DFT results

Task: estimate the r²SCAN result for H in an interstitial position (H(i)) in hexagonal Mg3Pd (space group P6_3cm, no. 185).
Answer: change of the cell's net moment with one H atom added 0.00 μB

Task: estimate the the study of doping limits (r²SCAN+rVV10, against HSE06's band edges) result for orthorhombic Ag2GeTe2Se (space group Cmc2_1, no. 36).
Answer: p-type doping limit above the valence-band top -0.04 eV

Q: What does r²SCAN give for orthorhombic tantalum digermanide (space group Pnma, no. 62)?
A: The density is 10.73 g/cm³, the energy above competing phases is 72 meV/atom, the cohesive energy is 5.36 eV/atom and the states at Fermi level is 0.40 per eV per atom.
In experiments on TaGe2 (CrSi2 type, P6222), the density is 11.392 g/cm³ (X-ray density).

Q: What does GGA-PBEsol give for the neutral Mg vacancy (V(Mg)) in orthorhombic Ba4MgAg3 (space group Pmm2, no. 25)?
A: The change of the net moment by a vacancy is 0.00 μB.